Calculated properties

DFT-r2SCAN predicts that InPd$_3$ [Pmmn] has a DOS within ~0.2 eV of E$_F$ of 0.348 states/eV per atom.